Calculated properties

| Crystal | System | Functional | Remark | Result |
|---|---|---|---|---|
| amorphous InGaZnO4 | O atom (bonded to 1 In, 1 Ga and 1 Zn; 3.81 Å from the defect) at interstitial H (charge +1; as a hydroxyl; nearest metals Zn at 2.3 Å, Zn at 2.6 Å, Zn at 2.6 Å, Zn at 2.7 Å and Ga at 2.8 Å) | LAK on r2SCAN geometries | such values missed their lab check; a learned potential made the glass | quadrupole coupling C_Q of ¹⁷O 2.76 MHz |
| amorphous In-Ga oxide (In:Ga = 1:1) | O atom (bonded to 3 In; to 4 In and 1 Ga without the defect; 3.12 Å from the defect) at interstitial H (charge +1; as a hydroxyl; nearest metals Ga at 2.4 Å, In at 2.7 Å, Ga at 3.0 Å, Ga at 3.0 Å and In at 3.1 Å) | DFT-r2SCAN | such values missed their lab check; a learned potential made the glass | quadrupole coupling C_Q of ¹⁷O 5.54 MHz; field-gradient asymmetry η 0.70 |
| amorphous form of Ga2O3 | O atom (bonded to 3 Ga; 3.29 Å from the defect) (the lower in coupling of 2 such) at interstitial H (charge -1; as a hydroxyl; nearest metals Ga at 2.2 Å, Ga at 2.7 Å, Ga at 3.0 Å, Ga at 3.2 Å and Ga at 3.3 Å) | DFT-r2SCAN | such values missed their lab check; a learned potential made the glass; metals trap two of the electrons, and in HSE06 such forms are almost never as stable as charge +1; includes a lasting rearrangement of the glass | quadrupole coupling C_Q of ¹⁷O 5.97 MHz; field-gradient asymmetry η 0.30 |
| a-In–Ga–Zn–O with cation ratio In:Ga:Zn = 2:1:1 | O atom (bonded to 3 In at 2.07 to 2.14 Å), sample 3, generated by quenching, no defect introduced | LAK on r2SCAN geometries | such values missed their lab check; a learned potential made the glass | quadrupole coupling C_Q of ¹⁷O 4.96 MHz |
| amorphous In-Ga-Zn oxide (In:Ga:Zn = 2:2:1) | O atom (bonded to 1 In and 2 Ga at 1.85 to 2.10 Å), defect-free, quenched sample 3 | LAK on r2SCAN geometries | such values missed their lab check; a learned potential made the glass | quadrupole coupling C_Q of ¹⁷O 5.05 MHz |
| a-In–Ga–Zn–O with cation ratio In:Ga:Zn = 4:1:1 | O atom (bonded to 2 In and 1 Ga at 1.87 to 2.12 Å), sample 3, generated by quenching, no defect introduced | LAK on r2SCAN geometries | such values missed their lab check; a learned potential made the glass | quadrupole coupling C_Q of ¹⁷O 5.04 MHz |
| a-In–Ga–Zn–O with cation ratio In:Ga:Zn = 1:1:4 | O atom (bonded to 1 In and 3 Zn; 2.70 Å from the defect) at interstitial H (charge -1; as a hydroxyl; nearest metals Zn at 2.5 Å, In at 2.5 Å, Zn at 2.6 Å, Zn at 2.6 Å and In at 2.7 Å) | HSE06 on r2SCAN geometries | such values missed their lab check; a learned potential made the glass; it may ionize in a larger cell; metals trap two of the electrons, and in HSE06 such forms are almost never as stable as charge +1; includes a lasting rearrangement of the glass | quadrupole coupling C_Q of ¹⁷O -1.91 MHz |